compound	symmetry	theory	remark	result
Sm2TbIn3Te6	C2/m	HSE06	4f levels left out	calculated band gap 0.1 eV
As6 Ca12 N1	R-3, rhombohedral	r2SCAN+rVV10	-	mean Bader basin volume (Ca) 16.8 Å³; mean Bader basin volume (As) 50.9 Å³; mean Bader basin volume (N) 28.6 Å³
ZrFe6Ge4	R-3m	r²SCAN	-	states at the Fermi level per eV per atom of its element (Zr 4d) 0.43; states at the Fermi level per eV per atom of its element (Fe 3d) 0.46; states at the Fermi level per eV per atom of its element (Ge 4s) 0.016; states at the Fermi level per eV per atom of its element (Ge 4p) 0.098
La1 Se3 Y1	Pnma, orthorhombic	r2SCAN+rVV10	-	calculated band gap 0.9 eV
In1 Ni2 Zn1	Fm-3m, cubic	r²SCAN	-	colour CIELAB (L*) 73; colour CIELAB (a*) 4; colour CIELAB (b*) 24; colour CIELAB (C*) 25
Bi1 Mg1 O6 Sr2	P2_1/c, monoclinic	r²SCAN	-	states at Fermi level with spin-orbit coupling 0.60 per eV per atom
Cl6 H1 Pu1 Rb2	P-1, triclinic	r2SCAN+U	-	mean Bader charge (Rb) 0.88 e; mean Bader charge (Pu) 2.07 e; mean Bader charge (H) 0.44 e; mean Bader charge (Cl) -0.71 e
Ba1 Fe4 O8 Sr1	Cmc2_1, orthorhombic	r2SCAN+U	-	electron mass (along c) 16 m_e
Ge3 La2 Ni4 Sb1	P4mm, tetragonal	r²SCAN	-	unscreened plasma energy of free electrons 4.25 eV; least unscreened plasma energy over polarisations 3.93 eV; lowest plasmon 14.70 eV; sunlight absorbed by an opaque piece 49 %; daylight through a 10 nm film 36 %; width of hyperbolic range 0.00 eV
Hf1 Pt6 Rh1	P4/mmm, tetragonal	r²SCAN	-	absorption of a small sphere in water (400 to 700 nm) 11 μm²/μm³; absorption of a small sphere in water (700 to 1350 nm) 4.4 μm²/μm³
Ir2 Si4 Y3	C2/m, monoclinic	r²SCAN	-	states at the Fermi level per eV per atom of its element (Y 4d) 0.59; states at the Fermi level per eV per atom of its element (Ir 5d) 0.35; states at the Fermi level per eV per atom of its element (Si 3p) 0.18
Na2CaPbBr6	R3	r2SCAN shifted to the HSE06 gap with spin–orbit coupling	-	refractive index at 589 nm (across c) 1.97; refractive index at 589 nm (along c) 1.96
Al3 Nb1 Ti6	P2_1/m, monoclinic	r²SCAN	-	magnetic moment 0.0 μB per atom
BaAcFeO4	I4mm	r2SCAN+U	-	mean Bader charge (Ba) 1.52 e; mean Bader charge (Fe) 1.85 e; mean Bader charge (Ac) 2.24 e; mean Bader charge (O) -1.40 e
Cl1 Gd1 Se1	Pmmn, orthorhombic	r2SCAN+rVV10	-	electrons per atom (filled shells, Gd 5d) 1.7; electrons per atom (filled shells, Gd 4f) 7.1; band centre from the valence band top (filled shells, Gd 4f) -4.33 eV; electrons per atom (filled shells, Se 4p) 4.7; band centre from the valence band top (filled shells, Se 4p) -1.39 eV; electrons per atom (filled shells, Cl 3p) 5.4
Ba5 N6 Si2	C2/c, monoclinic	r2SCAN shifted to the HSE06 gap	-	calculated onset above band gap 0.49 eV; onset of direct absorption at 10 per μm 2.87 eV; direct absorption at 589 nm 0.028 per μm; efficiency of an ideal solar cell 0.5 μm thick by direct absorption 11.7 %